Simulation summary

Pt2FeAl (Pmmm, no. 47) by r2SCAN => electric field gradient V_zz at Pt 12.0 ×10²¹ V/m², Pt-site field-gradient asymmetry parameter 0.25
AgCu2VSe4 (P-42m, no. 111), electron carriers by HSE06+SOC => Seebeck coefficient S at room temperature and doping concentration 1e+18 cm⁻³ -668 μV K⁻¹, Seebeck coefficient S at room temperature and doping concentration 1e+19 cm⁻³ -470 μV K⁻¹, Seebeck coefficient S at room temperature and doping concentration 1e+20 cm⁻³ -281 μV K⁻¹, Seebeck coefficient S at room temperature and doping concentration 1e+21 cm⁻³ -124 μV K⁻¹